Calculated properties

Task: estimate the r2SCAN result for NiB2O4 (nickel metaborate) (C2/c, monoclinic).
Answer: volumetric mass density 4.48 g/cm³, formation energy ΔE_cp relative to the most competing phases -1 meV per atom and E_coh 6.22 eV atom⁻¹

Task: estimate the r2SCAN result for a (001) slab of SrTeO3 (strontium tellurite) (P2_1/m, monoclinic).
Answer: surface energy per unit area 0.18 J/m2